First-principles data

When the Ru-O complex (substitutional Ru and off-center substitutional O on two Ni sites) in nickel monoaluminide (NiAl) (space group Pm-3m) (CsCl-type, supercell with 108 lattice sites, 3.37 Å apart after relaxation, sites 4.05 Å apart in the perfect lattice, 3 host neighbours in common, O next to 4 Al and 1 Ni atoms) is calculated with DFT-r2SCAN, the closest O-Al contact is 1.95 Å and the displacement of O from the ideal lattice site is 1.15 Å.